DFT results

Crystal; Space group; Case; Method; Remark; Result
Ca2N2S; C2/c; at 4 GPa; LDA; -; density of states within about 0.2 eV of the Fermi level 0.498 states/eV per atom
Mn2CuSnS4; I-42m; -; PBEsol; -; "density of states within about 0.2 eV of the Fermi level 0.497 states/eV per atom; largest spin moment on one atom 3.647 μB"
Hf2Ti4PtSb; Pm; -; r2SCAN; -; density of states within about 0.2 eV of the Fermi level 0.867 states/eV per atom
CeCoNiSb2; P4/nmm; -; SOGGA; -; density of states within about 0.2 eV of the Fermi level 1.365 states/eV per atom
1T-TiS2; P-3m1; +2% uniaxial strain along [0001]; rev-vdW-DF2; -; "density of states within about 0.2 eV of the Fermi level 0.174 states/eV per atom; mean Fermi velocity 2.941 10⁵ m/s; energy relative to the unstrained cell 0.427 meV/atom; uniaxial stress, positive in tension 0.679 GPa"
Hf2TiTe6; C2/m; -; SOGGA; -; density of states within about 0.2 eV of the Fermi level 0.351 states/eV per atom
VNi7; P-6m2; -; r2SCAN; doubtful: the average over energy may be far from the value at the Fermi level itself, and can even change the other way; density of states within about 0.2 eV of the Fermi level 1.537 states/eV per atom
Mn4FeIr3; I4/mmm; -; rMS-RPBEl; -; "density of states within about 0.2 eV of the Fermi level 0.572 states/eV per atom; spin polarisation near the Fermi level 86.99 %; largest spin moment on one atom 3.317 μB"